Computed values

adsorbate-free AlN(10-10), reaction PH3(g) → PH2* + H* (dissociative adsorption; PH2 goes to the Al atom and H to the N atom) at two top atoms that face each other across a trough (bare Al and bare N), 1.23 nm² cell by HSE06-D3(BJ)//r²SCAN+rVV10 (remark: not checked against measurements) → adsorption energy before reaction (negative if bound) -1.28 eV, reaction energy (from the separated reactants to the product) -2.04 eV
bixbyite-structure In2O3(111) surface hydroxylated with 3.4 bridge-bonded OH per nm², reaction OH* + H2O2 → OOH* + H2O (surface group's replacement), 1.78 nm² cell by RPBE//r²SCAN+rVV10 (remark: not checked against measurements) → adsorption energy before reaction (negative if bound) -0.68 eV, reaction energy (from the separated reactants to the separated products) -0.10 eV, reaction energy (from the separated reactants to the adsorbed products, before desorption) -0.35 eV, desorption energy of the gaseous product 0.25 eV
hydroxylated α-Al2O3(0001), with 15.3 bridging OH per nm², reaction O-H* + AlMeCl2 → O-AlCl2* + CH4 (first ligand exchange), 1.37 nm² cell by rev-vdW-DF2//r²SCAN+rVV10 (remark: not checked against measurements) → adsorption energy before reaction (negative if bound) -2.25 eV, reaction energy (from the separated reactants to the separated products) -2.91 eV, reaction energy (from the separated reactants to the separated products, at the best site found) -3.23 eV, reaction energy (from the separated reactants to the adsorbed products, before desorption) -3.13 eV, desorption energy of the gaseous product 0.21 eV
α-cristobalite SiO2(101) surface with 4.9 single silanol groups/nm², reaction O-AlCl(OH)* + H2O → O-Al(OH)2* + HCl (co-reactant's ligand exchange; following O-H* + AlCl3 → O-AlCl2* + HCl and then O-AlCl2* + H2O → O-AlCl(OH)* + HCl; the grafted Al is bonded to one O and one OH of the surface), 1.63 nm² cell by rev-vdW-DF2//r²SCAN+rVV10 (remark: not checked against measurements) → adsorption energy before reaction (negative if bound) -0.92 eV, reaction energy (from the separated reactants to the separated products) 0.32 eV, reaction energy (from the separated reactants to the adsorbed products, before desorption) -0.24 eV, desorption energy of the gaseous product 0.56 eV
otherwise Cl-passivated Ge(001)-2×1 surface, reaction Si3H8(g) → Si2H5* + SiH3* (dissociative adsorption) at the two atoms of one dimer (bare Ge and bare Ge), 2.56 nm² cell by r²SCAN+rVV10 (remark: not checked against measurements) → adsorption energy before reaction (negative if bound) -1.06 eV
β-Si3N4(0001) with 6.0 NH2 and 6.0 NH per nm², etch step (*N)2(*NH)SiF + HF(g) → (*N)2SiF2···*NH2 (HF adding across the Si-N back bond (to *NH); biaxially strained by +4%), 1.62 nm² cell by rev-vdW-DF2//r²SCAN+rVV10 (remark: not checked against measurements) → adsorption energy before reaction (negative if bound) -0.78 eV
silicon (100)-(2×1) with a single chlorine on each dimer atom, etch step Cl(g) → Cl (on its neighbour Si), with none of the surface's bonds parted (the first reaction of Cl• near the Si-Si back bond of (*Si)2(*SiCl)SiCl; doped with As; As in place of a subsurface Si, two bonds from the site), 1.18 nm² cell by HSE06-D3(BJ)//r²SCAN+rVV10 (remark: not checked against measurements; without the halogen atom's spin-orbit coupling) → adsorption energy before reaction (negative if bound) -0.56 eV
H-covered InN(0001), reaction H2O(g) + H* → OH* + H2(g) (exchange with a surface group; the molecule's H atom bonds to the surface group's H atom, and the rest of the molecule stays on the surface) at a surface In atom, H on three top atoms in four, 1.30 nm² cell by ωB97M-V//r²SCAN+rVV10 (remark: not checked against measurements) → adsorption energy before reaction (negative if bound) -1.18 eV, reaction energy (from the separated reactants to the separated products) -0.54 eV, reaction energy (from the separated reactants to the adsorbed products, before desorption) -0.65 eV, desorption energy of the gaseous product 0.11 eV
fluorinated wurtzite ZnO(10-10), with 11.9 F per nm², ligand transfer F* + SiF2Cl2 → Cl* + SiF3Cl, which hands Cl to a top Zn atom (originally bonded to 4 F and 1 O), 1.34 nm² cell by HSE06-D3(BJ)//r²SCAN+rVV10 (remark: not checked against measurements; the surface is metastable, as it has a lower form) → adsorption energy before reaction (negative if bound) -0.47 eV, reaction energy (from the separated reactants to the separated products) -1.12 eV, reaction energy (from the separated reactants to the adsorbed products, before desorption) -1.54 eV, desorption energy of the gaseous product 0.41 eV
clean InP(110), etch step *InCl + HCl(g) → *InCl-Cl + H (on 1 P), where Cl is shared with In (HCl splitting its H-Cl bond; once the site has reacted with 1 HCl), 1.47 nm² cell by HSE06-D3(BJ)//r²SCAN+rVV10 (remark: not checked against measurements) → adsorption energy before reaction (negative if bound) -0.78 eV
θ-TaN(0001), with a full layer of NH in the places of the next N, reaction N-TaCl4* + NH2 → N-TaCl3(NH2)* + Cl (ligand's substitution by a radical; following N-H* + TaCl5 → N-TaCl4* + HCl; the grafted Ta is bonded to one N of the surface), 0.89 nm² cell by r²SCAN+rVV10 (remark: not checked against measurements; its electronic state is in doubt) → adsorption energy before reaction (negative if bound) -1.10 eV, reaction energy (from the separated reactants to the separated products) 0.45 eV, reaction energy (from the separated reactants to the adsorbed products, before desorption) -1.74 eV, desorption energy of the gaseous product 2.19 eV